Within HSE, a Be-on-B substitution next to a Be-on-B substitution in hexagonal boron nitride (at the measured lattice, charge 0, spin 1, about C1 symmetry, nucleus: Be with 3 N at 1.60 to 1.65 Å, part of the defect, 1.6 Å from the atom with the most spin) is found to have a ⁹Be Fermi contact parameter of 4.94 MHz, a ⁹Be anisotropic hyperfine parameter b (A∥ = a + 2b) of -0.70 MHz, a beryllium-9 nuclear quadrupole coupling constant (NQCC) of 1.51 MHz, a ηQ of 0.11, a Voronoi atomic spin population ρ of 0.007 electrons and an atomic s spin population ρs (PAW sphere) of -0.007 electrons.

Within DD-PBE0 on HSE06 geometries, B on C's site next to Be on Si's site in 4H-SiC in P63mc (4H polytype, charge 0, spin 1/2, on the hexagonal site of Si and the quasi-cubic site of C, about Cs symmetry, nucleus: Be with 3 C at 1.77 to 1.82 Å, part of the defect, 2.44 Å from the atom with the most spin) (remark: this charge is never the stable one; probably depends on the cell's size) is found to have a ⁹Be Fermi contact parameter of 1.46 MHz, a ⁹Be anisotropic hyperfine parameter b (A∥ = a + 2b) of -0.60 MHz, a beryllium-9 nuclear quadrupole coupling constant (NQCC) of 2.04 MHz and a Voronoi atomic spin population ρ of 0.014 electrons.